{"compound": "CdMg3Ti8", "space_group": "#12", "method": "DFT-r2SCAN", "modulus of rigidity (Hill average) [GPa]": 45.46, "E_Hill [GPa]": 115.1, "highest Γ-point phonon frequency of the simulation cell [cm⁻¹]": 337.5, "formation energy referenced to the I4/mmm phases of Ti2Mg and Ti2Cd [meV atom⁻¹]": -10.31, "Poisson's ratio (Voigt–Reuss–Hill average)": 0.266, "polycrystalline longitudinal sound velocity [km s⁻¹]": 5.805}
{"compound": "Pb2CuAs3", "space_group": "#9", "method": "PET-MAD-S 1.6 (machine-learned potential)", "modulus of rigidity (Hill average) [GPa]": 19.37, "E_Hill [GPa]": 51.73, "Poisson's ratio (Voigt–Reuss–Hill average)": 0.335, "polycrystalline longitudinal sound velocity [km s⁻¹]": 3.327, "polycrystalline transverse sound velocity [km s⁻¹]": 1.656, "θD^el [K]": 183.2}